Calculated properties

| crystal | symmetry | system | functional | remark | result | measured |
|---|---|---|---|---|---|---|
| monoclinic K1 La2 Rb1 S4 | C2/m, no. 12 | - | PET-OMat-S (machine-learned potential) | - | bulk modulus 37 GPa | - |
| monoclinic O4 Sn3 Sr1 | Cm, no. 8 | - | LDA | - | CBM effective mass 0.61 mₑ | - |
| cubic Br3 Pb1 Tl1 | Pm-3m, no. 221 | - | SevenNet-l3i5 (machine-learned potential) | - | volume per atom 42.1 Å³ per atom | - |
| monoclinic Ca1 Hf1 Mn4 Si4 | C2/m, no. 12 | - | PBEsol | - | a 10.82 Å; lattice parameter b 3.837 Å; unit cell dimension c 7.443 Å; theoretical density 6.294 g/cm3; average distance from each atom to its closest neighbor 2.417 Å; conventional-cell β 109.9 ° | - |
| rhombohedral Al2 In1 O6 Sc1 | R3, no. 146 | - | PBEsol | - | CBM effective mass 0.41 mₑ | - |
| cubic Cu12 La1 Ni1 | Fm-3c, no. 226 | - | PBE | - | a 11.59 Å | - |
| rhombohedral C2 Cu1 Fe1 O6 | R-3, no. 148 | - | PBE0 | - | theoretical VBM–CBM gap 1.30 eV | - |
| tetragonal Hf1 O4 Sn1 | P-4m2, no. 115 | - | PBEsol | - | CBM effective mass 0.29 mₑ | - |
| trigonal Cd1 S3 Zn2 | P3m1, no. 156 | +0.8% (0001) biaxial strain | PBEsol | - | direction-averaged hole mass m_h (harmonic mean) 0.449 mₑ; elastic strain energy 0.873 meV/atom; average in-plane stress (tensile positive) 1.006 GPa | - |
| monoclinic Co1 Si4 Ti3 | Pm, no. 6 | - | PBE | - | formation energy from the elements -0.56 eV/atom | - |
| tetragonal Mg2 N4 Si1 Sn1 | I-4, no. 82 | -3% (001) biaxial strain | PBEsol | - | theoretical VBM–CBM gap 2.23 eV | - |
| K2P4S7 | C2/c | - | r2SCAN | - | theoretical density 2.125 g/cm3; average distance from each atom to its closest neighbor 2.268 Å; a 9.901 Å; lattice parameter b 7.676 Å; unit cell dimension c 17.54 Å; conventional-cell β 90.05 ° | - |
| tetragonal Mo5Si3 | I4/mcm | - | PBE | - | a 9.688 Å; unit cell dimension c 4.915 Å; theoretical density 8.122 g/cm3; average distance from each atom to its closest neighbor 2.519 Å; shortest Mo–X distance (X in the first shell) 2.457 Å; maximum first-shell bond length around molybdenum 3.249 Å | a = 9.642, c = 4.905 Å (W5Si3 type), density = 8.24 g/cm³ (tetragonal) |
| monoclinic Ni1 Si4 Ti2 Zr1 | Pm, no. 6 | - | PBEsol | doubtful: it includes the strain energy of another functional's geometry | formation energy from the elements -0.65 eV/atom | - |
| cubic Hf2 Ta1 | Fd-3m, no. 227 | - | PBE | - | volume per atom 21.1 Å³ per atom | - |
| Au3In2Bi | C2/m | - | PBE | - | volume per atom 23.6 Å³ per atom | - |
| tetragonal Al1 B1 N2 | P-4m2, no. 115 | +2% (110) biaxial strain | MACE-MPA-0 (machine-learned potential) | - | volume per atom 8.3 Å³ per atom | - |
| monoclinic Al2 N4 Sc1 Y1 | P2/m, no. 10 | - | HSE06 | - | theoretical E_g (direct) 1.813 eV | - |
| tetragonal Fe1 Mn1 Ni6 | P4/mmm, no. 123 | +3.6% (110) biaxial strain | PBEsol | - | magnetic moment 1.21 μB per atom | - |
| rhombohedral Ni1 Si4 Ti1 | R-3m, no. 166 | uniaxial ε_[1-100] = -4.5%, ε_⊥ = 0 | PBEsol | - | DOS within ~0.2 eV of E_F 0.326 states/eV per atom; applied uniaxial stress (σ > 0 for tension) -11.13 GPa | - |
| Ruddlesden–Popper Sr3Ti2O7 | I4/mmm | - | PBE | - | direction-averaged hole mass m_h (harmonic mean) 1.413 mₑ | - |
| 24R-silicon carbide | - | +0.75% [11-20] uniaxial strain | PET-OMat-S (machine-learned potential) | - | elastic strain energy 0.843 meV/atom; applied uniaxial stress (σ > 0 for tension) 3.368 GPa | - |
| orthorhombic Hf1 O6 Pb2 Sn1 | Pmm2, no. 25 | +0.8% [100] uniaxial strain | PBEsol | - | theoretical E_g (direct) 2.420 eV | - |
| Be2C | Fm-3m | - | HSE06@PBE | - | theoretical E_g (direct) 5.084 eV | - |